Within LC-ωPBE-D3(BJ)/SMD//B3LYP-D4, Si–N bond cleavage by HF at SiF₂-NH in the SiF₂NH(SiH₂NH) ring (silicon nitride cluster model) in aqueous solution (3 added explicit waters, c(etchant) = 1 mol/L, along the associative path) (remark: this method missed its lab check; the change with temperature is unreliable; ωB97M-V's Si-N barriers are far below those from measured etch rates) is found to have a log10 of the Eyring rate per bond in s⁻¹ (80 °C, 1 mol/L of etchant) of 6.4.

aqueous-phase scission of the scandium–oxygen bond in Sc(OH)₂(H₂O)-OSc(OH)₂(H₂O) (a molecular model for Sc₂O₃) by the HF₂⁻ ion (1 M etchant, 3 more waters treated explicitly, bond from the metal to the incoming group forms first) was studied in LC-ωPBE-D3(BJ)/SMD//B3LYP-D4 (remark: this method missed its lab check; the change with temperature is unreliable; the metal has fewer neighbors than in many solids, so may react far more easily than its film; the metal may hold too few waters; ωB97M-V's barriers on metals are below measured ones; forms with a further bridge, which can be much lower, were left out), where its log10 of the Eyring rate per bond in s⁻¹ (80 °C, 1 mol/L of etchant) equals 4.6.